First-principles data

| crystal | symmetry | case | functional | result |
|---|---|---|---|---|
| diamond cubic Si | Fd-3m, #227 | Zn<sub>Si</sub>–As<sub>Si</sub> complex | r2SCAN | lowest obtained energy ΔE<sub>min</sub> at 3.85 Å defect spacing and charge -1, measured from the closest-pair configuration 0.63 eV; lowest obtained energy ΔE<sub>min</sub> at 4.52 Å defect spacing and charge -1, measured from the closest-pair configuration 0.74 eV; lowest obtained energy ΔE<sub>min</sub> at 5.45 Å defect spacing and charge -1, measured from the closest-pair configuration 0.81 eV |
| monoclinic HfO<sub>2</sub> | P2<sub>1</sub>/c, #14 | Y<sub>Hf</sub>–N<sub>O</sub> complex | r2SCAN | lowest obtained energy ΔE<sub>min</sub> at 3.84 Å defect spacing and charge -2, measured from the closest-pair configuration -0.22 eV; lowest obtained energy ΔE<sub>min</sub> at 4.02 Å defect spacing and charge -2, measured from the closest-pair configuration -0.21 eV; lowest obtained energy ΔE<sub>min</sub> at 4.24 Å defect spacing and charge -2, measured from the closest-pair configuration -0.21 eV; lowest obtained energy ΔE<sub>min</sub> at 4.36 Å defect spacing and charge -2, measured from the closest-pair configuration -0.23 eV; lowest obtained energy ΔE<sub>min</sub> at 4.45 Å defect spacing and charge -2, measured from the closest-pair configuration -0.20 eV; lowest obtained energy ΔE<sub>min</sub> at 4.49 Å defect spacing and charge -2, measured from the closest-pair configuration -0.11 eV |
| wurtzite AlN | - | Zr<sub>Al</sub>–C<sub>N</sub> complex | r2SCAN | lowest obtained energy ΔE<sub>min</sub> at 3.08 Å defect spacing and charge 0, measured from the closest-pair configuration -0.26 eV; lowest obtained energy ΔE<sub>min</sub> at 3.64 Å defect spacing and charge 0, measured from the closest-pair configuration 0.35 eV; lowest obtained energy ΔE<sub>min</sub> at 4.37 Å defect spacing and charge 0, measured from the closest-pair configuration 0.55 eV |